First-principles data

Zn vacancy at the 180° domain wall on (21-30) in wurtzite ZnO, stepped IDB* (a kink each 2½ cells), propagating through movement of those kinks, net defect charge -2, one defect in each 89 Å² of wall by PBEsol on r2SCAN+rVV10 geometries (remark: not checked against measurements) => pristine-wall migration barrier for the same area of wall 0.482 eV
crystalline InGaZnO4 (R3m) containing 7.7×10²⁰ cm⁻³ of substitutional Nb on 6.25% of the Ga positions, ordered uncharged dopants of point symmetry m, crystal with separate gallium and zinc layers, r2SCAN-optimized lattice of the undoped material, spin-orbit effects ignored by DFT-r2SCAN (remark: not checked against measurements; another form is close in energy, and other methods may prefer it) => fraction of the conduction band edge state on niobium 0.5 %, minority-minus-majority spin splitting of the conduction band minimum (CBM) 0.008 eV
gaseous InCl3(NCMe)⁺, doublet, cation of: (acetonitrile)trichloroindium by ωB97X-D3(BJ) => In Hirshfeld charge 0.72 e, minimum Hirshfeld charge on a single Cl atom -0.14 e, maximum Hirshfeld atomic charge q_max(Cl) 0.02 e, Hirshfeld charge on the acetonitrile ligand 0.38 e, unpaired spin population on indium from Hirshfeld analysis 0.01, lowest integrated spin density on a single Cl atom (Hirshfeld partitioning) 0.00
vacant O site at the 180° domain wall lying in the (110) plane of the polar o-phase (Pca2₁) of Hf0.5Zr0.5O2, with the tetragonal pattern reversed and the polar layers in register, cations ordered in planes that alternate along c, charge 0, defect at (0.25, 0.25, 0.25) of the non-polar parent's cell, 4-fold O site, one defect per 74 Å² of wall by PBEsol on r2SCAN+rVV10 geometries (remark: not checked against measurements) => trapping energy of the defect at the domain wall, positive if attractive 0.050 eV, absolute energy difference between the two domains 0.033 eV
(111)-stacked superlattice of perovskite-structured SrTiO3 and SrSnO3, alternating 1 and 1 cation planes, zero stress by HSE06 on r2SCAN+rVV10 geometries (remark: not checked against measurements) => E − 0.5 E(perovskite SrTiO3) − 0.5 E(perovskite SrSnO3) 42.7 meV per formula unit
diamond (carbon), substitutional vanadium, lowest-energy configuration for each charge state by DFT-r2SCAN => relaxation volume (charge state +1, electron reservoir at the VBM) 9.8 Å^3, V_rel (q = +1, E_F = CBM) 10.7 Å^3, linear strain dependence of the formation energy under in-plane biaxial tension on (001), defect charge +1, Fermi level pinned at the valence band edge -495 meV/%, strain derivative of the defect formation energy for uniaxial stress along [110] (tensile strain positive), charge state +1, E_F at the VBM, minimum over defect orientations -339 meV/%, max. dE_f/dε over orientations (uniaxial stress ∥ [110], tensile ε > 0, q = +1, E_F = E_VBM) -149 meV/%
the reaction BH2OC(CF3)(CHC(CF3)(O))* → BHOC(CF3)(CHC(CF3)(O))* + H* on Ru(0001) by RPBE//rev-vdW-DF2 (remark: DFT didn't follow the whole path) => activation energy from the adsorbed reactant 0.09 eV, E_TS relative to the gas-phase reactant -0.75 eV
polar Pca2₁ phase of ZrO2 with 12.5 cat.% Ce, zero stress, single Zr28Ce4O64 SQS, homogeneous polarization switching via Pbcm, O ions crossing the cation planes by r2SCAN+rVV10 (remark: this method missed its lab check; real films switch at far lower fields) => intrinsic coercive field from the maximum slope of the switching path, forward 12.6 MV/cm, homogeneous-switching coercive field from the path's steepest slope, backward 12.6 MV/cm
dimethylaluminum chloride on clean Ir(111), molecular adsorption, coverage 0.98 nm⁻² by RPA@PBEsol//r2SCAN+rVV10 (remark: not checked against measurements; partly dissociated, with a bond stretched by over 18%; counts from the monomer, though the vapour can be largely dimers) => adsorbate binding energy E_b (more negative = stronger binding) -1.88 eV
isolated neutral Cu–Mo atom pair, lowest state identified, spin-unrestricted SCF by scalar-relativistic r2SCAN => spin-squared expectation value ⟨S²⟩ at 0.7 Å 3.77, spin-squared expectation value ⟨S²⟩ at 0.8 Å 3.77, spin-squared expectation value ⟨S²⟩ at 0.9 Å 3.77, spin-squared expectation value ⟨S²⟩ at 1 Å 3.77, spin-squared expectation value ⟨S²⟩ at 1.1 Å 3.77, spin-squared expectation value ⟨S²⟩ at 1.2 Å 3.77
tetragonal YCoGa5 (P4/mmm, No. 123), relaxed using the r2SCAN functional by PBEsol + Boltzmann transport with a constant mean free path (remark: the same calculation in r2SCAN missed its lab check; the mean Hall coefficient's sign depends on the scattering that is assumed) => apparent charge-carrier density from the modulus of the mean Hall constant at 295 K 5.67 ×10²² cm⁻³, Hall mobility at 295 K divided by the mean free path in nm 0.685 cm²/(V s)
a-Si3N4 with 4.3 NH2/nm² and 4.3 NH/nm², full inhibitor layer of CF3COOH (bound by CF3COOH + NH2* → C2O2F3* + NH3), 1.16 nm² supercell, coverage of 3.4 molecules/nm² by r2SCAN+rVV10 (remark: one patch of a glass that a learned potential made; the slab has a lower form) => diameter of the largest gap after removing the most weakly bound molecule 5.1 Å, van der Waals surface coverage 0.69, diameter of the largest pinhole in the layer 2.9 Å, mean height of the topmost atoms of the molecules above the surface 3.2 Å
gas-phase reaction SiF3(OiPr) → SiF3(OH) + propene by transition-state theory on ωB97M-V//PBE0-D3(BJ) (remark: not checked against measurements) => log10[k∞(200 °C)/s⁻¹] -11.2, log10[k∞(300 °C)/s⁻¹] -6.8, log10[k∞(400 °C)/s⁻¹] -3.7
reaction SiH3Cl* → SiH2Cl* + H* on tetragonal WSi2(112) by non-spin-polarized r2SCAN+rVV10//rev-vdW-DF2 (remark: the same calculation in rev-vdW-DF2 missed its lab check; these minima needn't be the lowest) => E_a,fwd (from the adjacent pre-TS minimum) 0.247 eV, transition-state energy relative to the local minimum just after it on the reaction path 0.822 eV
aqueous cleavage of the Si-O bond of SiF-O at a corner of the cage Si4O6, whose other corners bear H (a cluster model of SiO2) by acid hydrolysis with H3O⁺, 1 M etchant, 3 more waters treated explicitly, associative channel by r2SCAN-D4/SMD//B3LYP-D4 (remark: this method missed its lab check; the change with temperature is unreliable; probably too high, as the hydronium must stay beside the bond) => log10 of the Eyring rate constant per bond (s⁻¹) at 80 °C and 1 M etchant 2.4, log10 of the Eyring rate constant per bond (s⁻¹) at 160 °C and 1 M etchant 2.4
interstitial H in amorphous In-Ga-Zn oxide (In:Ga:Zn = 10:1:1) by HSE06 (relaxed in HSE06) + transition-state theory with r2SCAN prefactors (remark: a learned potential made the glass; the activation energy is too high, to judge by measurements) => σ_Ea of the defect diffusion coefficient over samples, charge +1, 100 to 400 °C 0.20 eV
adsorbed ruthenium cluster of 2 atoms on clean InP(110), putative ground state, reactive adsorption included by DFT-PBEsol (remark: the same calculation in r2SCAN+rVV10 missed its lab check; may include a change of the surface itself; an atom lies within the surface; it reacts with the surface, and a lower structure may well be missing) => ΔE per atom relative to bulk metal 1.23 eV, cluster binding energy per atom with respect to atoms in vacuum (> 0 if bound) 6.53 eV
the reaction 8 Al(CH3CH(CH2)CH3)3(g) + TaI5(g) → Al3Ta(s) + 5 Al(CH3CH(CH2)CH3)2I(g) + 14 CH3C(CH2)CH3(g) + 7 H2(g) by ωB97M-V with measured sublimation enthalpies and rev-vdW-DF2's formation energy of the solid (remark: this method missed its lab check) => enthalpy of reaction at 298 K 5.19 eV
polar Pca2₁ phase of ZrO2 with 6.25 cat.% Ti, unstressed, one Zr30Ti2O64 special quasi-random structure, single-domain, long axis labelled 1, positive 3 along the polarization relative to the fluorite parent phase by r2SCAN+rVV10 (remark: not checked against measurements) => piezoelectric strain constant d33 -3.3 pm/V, piezoelectric strain constant d31 -6.8 pm/V, piezoelectric strain constant d32 -3.8 pm/V, piezoelectric strain constant d15 -6.2 pm/V, piezoelectric strain constant d24 7.7 pm/V, piezoelectric strain coefficient d33,f of a laterally clamped film, along c -5.95 pm/V
4H-silicon carbide, Ag on the Si site (AgSi), Si(h) site, total magnetization 3 μ_B (q = 0) and 2 μ_B (q = -1) by HISS (remark: the spin is unsure; such values missed their lab check) => Franck–Condon relaxation energy in charge state 0 after a vertical transition from charge state -1 0.29 eV, Huang–Rhys factor in charge state 0, starting from the geometry of charge state -1 4.8, effective vibrational energy ħΩ of the charge 0 state along the 0/-1 configuration coordinate 50 meV, Franck–Condon relaxation energy in charge state -1 after a vertical transition from charge state 0 0.29 eV, Huang–Rhys factor in charge state -1, starting from the geometry of charge state 0 4.7, effective vibrational energy ħΩ of the charge -1 state along the 0/-1 configuration coordinate 52 meV
Al2SiO5 (amorphous), reaction Si-O + NH3 → Si-NH2 + H-O of one molecule with one Si-O bond, for cleavage of one typical 1.57 Å bond between the Si under attack (bound to 4 O) and the departing O (bound to 1 Si and 1 Al, bond angle 162°) by r2SCAN on r2SCAN+rVV10 geometries (remark: not checked against measurements; a learned potential made the glass; other bonds change too; the search is unsure in glasses with a metal) => E(pre-reaction complex) − E(empty glass) − E(free molecule) -1.51 eV
rearranged bare β-Ga2O3(010) after hydrogen adsorption to a coverage of 10.2 nm⁻², removal of one surface atom as H2O(g), 1.37 nm^2 surface supercell by r2SCAN+rVV10 (remark: not checked against measurements; a rebuilt layer, which a real surface needn't reach; an upper bound) => ΔE_rem (minimum over sites found, any ligands supplied by the surface) 2.01 eV
polar o-phase (Pca21) Hf0.5Zr0.5O2(001) capacitor with SrO-terminated SrVO3(001) top and bottom electrodes shorted together, 8 cation planes thick, ordered alloy, cubic perovskite SrVO3 strained to fit the film, abrupt single-domain model, polarization counted from cubic fluorite, at the interface that the polarization points toward by r2SCAN+rVV10 (remark: not checked against measurements; the electrode is strained by up to 6.8%) => 2D density of Hf(film)···O(electrode) close contacts 3.8 per nm², minimum Hf(film)–O(electrode) interatomic distance d_min 2.04 Å, mean separation of film Hf and electrode O atoms in contact across the interface 2.04 Å, 2D density of Zr(film)···O(electrode) close contacts 3.8 per nm², minimum Zr(film)–O(electrode) interatomic distance d_min 2.06 Å, mean separation of film Zr and electrode O atoms in contact across the interface 2.06 Å
MoO2Cl2 adsorbed on the Si-terminated (112) surface of tetragonal MoSi2 by rev-vdW-DF2 (remark: this method missed its lab check; some starts fell apart, so it may be short-lived) => adsorption energy ΔE_ads (exothermic negative) -2.96 eV, ΔE_form (ref. Mo(s), HCl(g), H2O(g), H2(g)) -3.47 eV
amorphous InGaZnO4 of low density (4.75 g/cm³), In atom (bonded to 5 O; 3.90 Å from the defect) at an O vacancy holding two H (charge +2; as one H on metal and a hydroxyl; the missing O was bonded to 2 In, 1 Ga and 1 Zn; nearest metals Zn at 2.0 Å, Ga at 2.1 Å, In at 2.6 Å, In at 2.7 Å and Ga at 3.3 Å) by HSE06 on r2SCAN geometries (remark: such values missed their lab check, which had only other elements; a learned potential made the glass; the sign means little, as η is near 1) => quadrupole coupling constant C_Q of ¹¹⁵In -189 MHz
O⁺ elimination from Mo(O)H2⁺ in vacuum to yield MoH2 by ωB97M-V//ωB97X-D3(BJ) (remark: not checked against measurements) => dissociation energy D_0 11.80 eV
the gas-phase dissociative electron attachment e⁻ + Nb(NtBu)(OH)2 → Nb(OH)2⁻ + NtBu by ωB97M-V//ωB97X-D3(BJ) (remark: not checked against measurements) => thermodynamic threshold energy at 0 K 4.58 eV
dimerized Si(100)-(2×1), θ(H) = 1 ML, one H on every dimer atom, reaction Si-H* + GaMe3 → Si-GaMe2* + CH4 (ligand exchange on a hydrogen-ended surface), periodic surface cell, 1.18 nm² by ωB97M-V//r2SCAN+rVV10 with a CCSD(T) cluster correction (remark: not checked against measurements) => E_ads before reaction (negative = bound) -0.49 eV, overall reaction energy, from separated reactants to separated products -0.92 eV, reaction energy from separated reactants to adsorbed products, before desorption -1.11 eV, energy needed to release the adsorbed product into the gas phase 0.19 eV
amorphous In-Ga oxide (In:Ga = 1:1), O atom (bonded to 1 In and 2 Ga; 3.76 Å from the defect) at an O vacancy (charge +2; the missing O was bonded to 3 In and 1 Ga; nearest metals In at 2.2 Å, Ga at 2.3 Å, In at 2.5 Å, In at 2.6 Å and Ga at 3.8 Å) by LAK on r2SCAN geometries (remark: such values missed their lab check; a learned potential made the glass) => oxygen-17 quadrupolar coupling C_Q 4.29 MHz
aqueous cleavage of the Ge-H bond of GeH(GeH3)2-H (a cluster model of germanium) by HO2⁻ (keeping its O-O bond), 3 additional explicit water molecules, 1 M etchant, direct pathway without adduct formation by r2SCAN-D4/SMD//B3LYP-D4 (remark: this method missed its lab check; ωB97M-V's barriers for Ge and SiGe are far above those from measured etch rates) => Gibbs energy of activation at 25 °C taken as the largest increase from the reactants or any preceding minimum 105.7 kJ mol⁻¹, log10 of the Eyring rate constant per bond (s⁻¹) at 25 °C and 1 M etchant -5.7
surface reaction CH3CH* → CH3C* + H* on the Si-terminated MnP-type RhSi(011) surface (axes b < a < c) by RPBE//rev-vdW-DF2 (remark: not checked against measurements) => reaction energy E_rxn, non-interacting separate adsorbates 0.91 eV
gaseous FeI2, name: iron diiodide by B2GP-PLYP-D3(BJ)//ωB97X-D3(BJ) (remark: not checked against measurements; probably a little low, as the bonds to iodine come out too short) => vertical electron affinity 2.44 eV, vertical photodetachment energy of the anion 2.45 eV